Simulation summary

compound; symmetry; case; theory; remark; result
ordered In0.4Ga0.2Al0.4Sb; Cm; under biaxial strain of -1.5% in the (001) plane; rSCAN; -; volume per atom 31.0 Å³ per atom
VWO5; Amm2; -; LAK; doubtful: it includes the strain energy of another functional's geometry; enthalpy of formation -2.44 eV/atom